Formula & Case & Theory & Remark & Smallest-magnitude principal component of the Ir-193 HFC tensor [MHz] & Principal value of A(¹⁹³Ir) of intermediate magnitude [MHz] & Principal value of A(¹⁹³Ir) with the largest magnitude [MHz] \\
\hline
cubic In2O3 & Ir dopant on an In site, charge +1, spin 1/2, on the In site with 6 O at a mean 2.18 Å, about Ci symmetry, nucleus: Ir with 6 O at 2.00 to 2.06 Å, part of the defect and with the most spin & HSE06 & transition-metal guests' couplings missed their lab check; much of the isotropic part may be the PAW potential's error; the PAW potential made test molecules' isotropic parts too large; the orbital term is left out, and may be large; the isotropic part lacks core polarization; in a test radical the isotropic part was over 25% off the all-electron value & -46.0 & -52.3 & -120 \\